{"formula": "MgZnSnO4", "sg": "P4122", "xc": "DFT (r2SCAN)", "density [g/cm3]": 5.64, "energy above the convex hull of competing phases [meV atom⁻¹]": -16, "E_coh per atom [eV atom⁻¹]": 4.68}
{"formula": "Sr2(SO4)2·H2O", "sg": "P3_1", "xc": "DFT (r2SCAN)", "density [g/cm3]": 3.30, "energy above the convex hull of competing phases [meV atom⁻¹]": 14, "E_coh per atom [eV atom⁻¹]": 4.78}
{"formula": "MgB2C2", "sg": "Cmce", "xc": "the study of doping limits (r²SCAN+rVV10, against HSE06's band edges)", "p-type Fermi-level pinning energy above the valence-band maximum [eV]": 0.49, "n-type dopability limit below the conduction-band minimum (CBM) [eV]": -0.38}
{"formula": "Ga2Si4O11", "sg": "P1", "case": "no spin", "xc": "r²SCAN+U", "formation energy [eV atom⁻¹]": -2.8}
{"formula": "MgAgPS4", "sg": "I-4", "xc": "r²SCAN+rVV10", "bulk elastic modulus [GPa]": 41}
{"formula": "ordered BeTe0.25Se0.75", "sg": "I-42m", "xc": "r²SCAN+rVV10", "bulk elastic modulus [GPa]": 75}
{"formula": "V4SnO12", "sg": "P-1", "xc": "a fit to the RPA's screening (on r²SCAN's bands)", "inverse screening radius [Å⁻¹]": 1.35}
{"formula": "Rb2TeCl4", "sg": "I4/mmm", "case": "(112) surface", "xc": "r²SCAN+rVV10", "surface formation energy [J m⁻²]": 0.2}